TaAs (tantalum arsenide) (I41md), freestanding 0.59 nm thick membrane with (001) surface orientation, made, 4 atomic layers, unlike faces with the top one Ta-terminated, with 8.4 N atoms/nm² adsorbed in an ordered layer on the top face, 300 K, current along the less conductive in-plane <100> axis by PBEsol on rescaled r2SCAN geometries (remark: not checked against measurements) → ballistic electrical conductance per unit width with a rigid -0.2 eV shift of the Fermi level 4.69 G₀/nm, ballistic electrical conductance per unit width with a rigid -0.1 eV shift of the Fermi level 5.89 G₀/nm, ballistic electrical conductance per unit width with a rigid +0.1 eV shift of the Fermi level 3.69 G₀/nm, ballistic electrical conductance per unit width with a rigid +0.2 eV shift of the Fermi level 2.91 G₀/nm